DFT results

HSE06 gives K2MgGeO4 (space group #29) a volume of 16 Å³/atom.